Calculated properties

Calculations on selenium at the Σ9 (114)[1-10] symmetric tilt grain boundary in bcc molybdenum (one solute per 0.84 nm² of boundary area) with PBEsol (remark: only its sign in r2SCAN was checked against measurements) yield a solute-induced change in the work of separation per solute atom in the Rice-Wang model, lowest-energy site on either fracture surface (negative = embrittling) of -2.62 eV.